Computed values

Crystal, Symmetry, System, Method, Average nearest-neighbor distance around Fe (CN = 12) [Å]
FeReAu2Ga4, "Pmm2, no. 25", 1:1 superlattice, GGA-PBEsol, 2.676